[HSE12] L12-ordered Au₃Cu, tantalum-on-copper substitution (Ta(Cu)), 1 of 8 replaced: density of electronic states g(E) within roughly 0.4 eV on either side of the Fermi level = 0.324 states/eV per atom